When the initial uptake of methylsilane with no inhibitor on bare Si0.5Ge0.5(100), with buckled dimers (p(2×2)) versus amorphous SiO2 with 4.1 OH per nm² (p$_{precursor}$ = 10 Pa) is calculated with transition-state theory on rev-vdW-DF2//r2SCAN+rVV10 (no better than guessing on published processes) (remark: this method missed its lab check on sticking probabilities; first steps on ideal surfaces, not a film's selectivity; one patch of a glass that a learned potential made; the limits are for a further step that takes 1 s or no time; the slab has a lower form; this approach missed its lab check on selectivity), the common logarithm of the uptake rate on the bare SiGe surface normalized to that on SiO$_2$ (lower limit, 400 °C) is 6.9, the common logarithm of the uptake rate on the bare SiGe surface normalized to that on SiO$_2$ (lower limit, 500 °C) is 4.5, the common logarithm of the uptake rate on the bare SiGe surface normalized to that on SiO$_2$ (lower limit, 600 °C) is 2.6, the upper bound on log₁₀[r$_{uptake}$(bare SiGe)/r$_{uptake}$(SiO$_2$)] at T = 400 °C is 8.2, the upper bound on log₁₀[r$_{uptake}$(bare SiGe)/r$_{uptake}$(SiO$_2$)] at T = 500 °C is 7.3 and the upper bound on log₁₀[r$_{uptake}$(bare SiGe)/r$_{uptake}$(SiO$_2$)] at T = 600 °C is 6.6.